| Crystal | System | Theory | Remark | Result |
|---|---|---|---|---|
| GaN (wurtzite), Ca content 4.17% and Ta content 2.08% of cation sites | unstressed, disorder represented by a single Ga₄₅Ca₂TaN₄₈ quasirandom cell | PBEsol | not checked against measurements | a-axis lattice constant 3.213 angstrom; c 5.213 angstrom |
| the reaction TiI4(g) + 4 SiH2Cl2(g) → TiSi2(s) + 2 SiCl2(g) + 4 HCl(g) + 4 HI(g) | - | CCSD(T) with measured sublimation enthalpies and rev-vdW-DF2's formation energy of the solid | - | reaction enthalpy at 298 K 8.00 eV |